Computed values

Cu1 O3 Si1 (#51), Ti_Cu, 1 out of 6 / HSE06+D3(BJ) (remark: not the ground state) / theoretical energy of the lowest unoccupied state relative to the highest occupied state 0.017 eV / total spin moment per cell 5 Bohr magnetons / maximum spin magnetic moment on a single atom 0.746 Bohr magnetons
rock-salt SnSe (Fm-3m), Re substituting for Sn, 1 in 16 / HSE06 (remark: doubtful: the moment doesn't fit the electron count, so bands are partly filled on this k-mesh) / theoretical energy of the lowest unoccupied state relative to the highest occupied state 0.000 eV / total spin moment per cell 4.25 Bohr magnetons / maximum spin magnetic moment on a single atom 2.755 Bohr magnetons
O2 Pu2 S1 (#164), v_S^{×}, cell size N_atoms = 30 / PBEsol / theoretical energy of the lowest unoccupied state relative to the highest occupied state 0.000 eV
CdHg4Te5 (I-4), Sb substituting for Te (next to 4 Hg), 1 in 15 / r²SCAN+rVV10 / theoretical energy of the lowest unoccupied state relative to the highest occupied state 0.000 eV